compound	space group	system	measured	theory	remark	result
IrTiSi2	P21/m, No. 11	(010)-oriented surface, film thickness 8.0 Å	-	DFT (PBEsol)	-	electron work function 4.85 eV
MoNbSe4	P-6m2, No. 187	-	-	r²SCAN+D3(BJ)	-	a-axis lattice constant 3.379 Å; c-axis lattice parameter 12.87 Å
PbSnSTe	R3m	(11-20) surface, 8.6 Å film	-	DFT (PBEsol)	-	ionization energy 4.53 eV
NbSi3C4	R3m	neutral Si vacancy (site 1 of 3), 32-atom cell, from the pure elements	-	rev-vdW-DF2	doubtful: it includes the strain energy of another functional's geometry	formation energy 5.61 eV
FeScGe	P31m, No. 157	molybdenum on the iron site, substitution level 1/9	-	DFT (PBE)	-	substitution energy 0.58 eV
strontium diazenide	I4/mmm, No. 139	neutral hydrogen interstitial, 24-atom supercell	-	DFT (PBE)	-	DOS within ~0.4 eV of EF 0.516 states/eV per atom
ordered SnSe0.25S0.75	Pm, No. 6	2D slab, 2 layers thick	-	DFT (PBE)	doubtful	ionization energy 4.08 eV
ordered GaTe0.5Se0.5	P3m1, No. 156	2D slab, 1 ML	-	PBE+D3(BJ)	-	average nearest-neighbor distance 2.514 Å; thickness t measured between outermost atomic centres 4.907 Å; a-axis lattice constant 3.932 Å
rock-salt lead telluride	Fm-3m, No. 225	(110)-oriented surface, film thickness 9.1 Å	PbTe (Fm-3m): electron affinity 4.7 eV	r²SCAN+rVV10	-	conduction band minimum below the vacuum level 3.82 eV
CdMnTe2	P3m1	(11-20) surface, 6.8 Å film	-	DFT (PBEsol)	not the ground state	ionization energy 4.85 eV
shandite-type Pb2Rh3S2	-	chlorine on the sulfur site, substitution level 1/8	-	DFT (LDA)	-	DOS within ~0.4 eV of EF 0.524 states/eV per atom
NbMoO4	-	sheet	-	hybrid DFT (HSE06)	doubtful: this k-mesh is coarse for a metal	electron work function 7.75 eV
ordered Si0.5Ge0.5	P3m1, No. 156	neutral native silicon interstitial, 36-atom supercell	-	GFN1-xTB (tight binding)	-	theoretical HOMO-LUMO energy gap ΔEHL 0.000 eV
ordered Ta0.5Nb0.5P2	Cm, No. 8	(010)-oriented surface, film thickness 9.7 Å	-	DFT (PBEsol)	-	specific surface energy 2.12 J/m²
PtS2	P-3m1	sheet, 3 layers	-	DFT (PBEsol)	-	conduction band minimum below the vacuum level 4.70 eV
ordered K0.5Na0.5Y2CuS4	Amm2, No. 38	-	-	DFT (PBEsol)	-	density ρ 3.880 g/cm3; average nearest-neighbor distance 2.542 Å; a-axis lattice constant 13.49 Å; lattice parameter b 3.878 Å; c-axis lattice parameter 13.11 Å; average distance from K to its 6 nearest neighbors 3.117 Å